Compound & Space group & Functional & Result & lab value \\
\hline
Zr4C3S & R-3m & GGA-PBEsol & volumetric mass density 6.43 g/cm³; total DOS at the Fermi energy 0.21 per eV per atom & - \\
HfCrSi & Pnma & r²SCAN & volumetric mass density 9.04 g/cm³; signed distance to the hull of all other phases (positive above) -27 meV per atom; cohesive energy (E$_{coh}$) 5.44 eV/atom; total DOS at the Fermi energy 0.53 per eV per atom & - \\
Sc$_2$SnI$_2$ & R$\bar{3}$m & r²SCAN+rVV10 & volumetric mass density 5.02 g/cm³; signed distance to the hull of all other phases (positive above) 16 meV per atom; cohesive energy (E$_{coh}$) 4.07 eV/atom; total DOS at the Fermi energy 0.19 per eV per atom & - \\
FrHBr$_2$ & C2/m & r²SCAN & volumetric mass density 4.67 g/cm³; signed distance to the hull of all other phases (positive above) -22 meV per atom & - \\
YRh3B2 & P6/mmm & GGA-PBEsol & volumetric mass density 9.02 g/cm³; total DOS at the Fermi energy 0.36 per eV per atom & - \\
CsNb(AsO$_4$)$_2$ & C2/m & r²SCAN+rVV10 & volumetric mass density 4.05 g/cm³; signed distance to the hull of all other phases (positive above) 17 meV per atom; cohesive energy (E$_{coh}$) 5.01 eV/atom & - \\
Cs$_2$HfCl$_6$ & P6$_3$mc & r²SCAN & volumetric mass density 3.83 g/cm³; signed distance to the hull of all other phases (positive above) -64 meV per atom; cohesive energy (E$_{coh}$) 4.06 eV/atom & Cs2HfCl6 (Fm-3m): density = 3.9 g/cm³ (single crystal) \\
IrY$_2$LaI$_3$ & P2$_1$/m, monoclinic & r²SCAN+rVV10 & volumetric mass density 6.39 g/cm³; signed distance to the hull of all other phases (positive above) 5 meV per atom; cohesive energy (E$_{coh}$) 4.90 eV/atom; total DOS at the Fermi energy 0.52 per eV per atom & - \\
CsNiCrI$_6$ & F$\bar{4}$3m & r²SCAN+rVV10 & volumetric mass density 4.90 g/cm³; signed distance to the hull of all other phases (positive above) 246 meV per atom; cohesive energy (E$_{coh}$) 2.58 eV/atom; total DOS at the Fermi energy 0.35 per eV per atom & - \\
Zr$_8$Zn & P$\bar{6}$2m & r²SCAN+rVV10 & volumetric mass density 6.65 g/cm³; cohesive energy (E$_{coh}$) 5.46 eV/atom; total DOS at the Fermi energy 1.031 per eV per atom & - \\
LaH & R$\bar{3}$m & r²SCAN+rVV10 & volumetric mass density 5.18 g/cm³; signed distance to the hull of all other phases (positive above) 120 meV per atom; cohesive energy (E$_{coh}$) 3.73 eV/atom; total DOS at the Fermi energy 0.66 per eV per atom & - \\
Na$_2$CaSnTe$_4$ & I$\bar{4}$2m & r²SCAN+rVV10 & volumetric mass density 4.76 g/cm³; signed distance to the hull of all other phases (positive above) 48 meV per atom; cohesive energy (E$_{coh}$) 3.19 eV/atom & - \\